1. In$_{6}$Se$_{3}$Te$_{2}$S in No. 8, sheet, 1 monolayer: HSE06@PBE (remark: doubtful) electron affinity (EA) 3.9 eV
2. ScAu$_{2}$, (001) film, ≈13 Å thick, Au → Li substitution at the outermost Au sites: LDA (VWN) (remark: doubtful) N(E) within ~0.2 eV of E$_{F}$ 0.531 states/eV per atom
3. W$_{2}$MoS$_{4}$Se$_{2}$ in No. 8, sheet, 1 monolayer: rev-vdW-DF2 formation energy from the elements -0.8 eV atom⁻¹
4. bronze-phase TiO$_{2}$: revPBE formation energy from the elements -3.0 eV atom⁻¹ [lab value: TiO2 (tetragonal (β)): formation enthalpy = -938 kJ/mol (298 K)]